LDA run on Au1 Ir1 Mn1 V1 (Pmmm) (remark: doubtful) finished: frequency of the lowest Γ-point optical mode (negative values denote imaginary frequencies) = 82.86 cm⁻¹
SevenNet-0 (machine-learned potential) run on Co20 Fe1 Mn1 Pt2 (Amm2) finished: frequency of the lowest Γ-point optical mode (negative values denote imaginary frequencies) = -56.17 cm⁻¹
PET-OMat-S (machine-learned potential) run on Hf1 P2 Rh2 (P3̄m1) finished: frequency of the lowest Γ-point optical mode (negative values denote imaginary frequencies) = 113.9 cm⁻¹
PET-OMat-S+D3(BJ) (machine-learned potential) run on C₆H₂Br₂N₂O (P2₁2₁2₁), at p = 4 GPa finished: frequency of the lowest Γ-point optical mode (negative values denote imaginary frequencies) = 22.56 cm⁻¹